Calculated properties

Compound	Space group	Functional	Remark	net magnetization [μ_B/atom]
HfZrTi2Cr2Ru2	P-4m2	DFT (r2SCAN)	doubtful	0.4